[HSE06 + spin-orbit coupling] YSc5N6 (C2/m): undoped carriers of each sign (600 K) = 5.5e+15 per cm³, undoped carriers of each sign (900 K) = 2.3e+17 per cm³